Within DFT-r2SCAN, NbW in No. 74 is found to have an electrical resistivity at 300 K of 6 μΩ cm.